DD-PBE0 on HSE06 geometries predicts that a complex of a N-on-O substitution and a Zn-on-Sn substitution in rutile SnO2 (P42/mnm) (charge +2, spin 1/2, about C1 symmetry, nucleus: Sn with 6 O at 2.03 to 2.21 Å, 3.06 Å from the atom with the most spin) (remark: the isotropic part lacks core polarization) has an isotropic ¹¹⁹Sn hyperfine coupling a of -239 MHz and an axial ¹¹⁹Sn hyperfine coupling b (A∥ = a + 2b) of -12.9 MHz.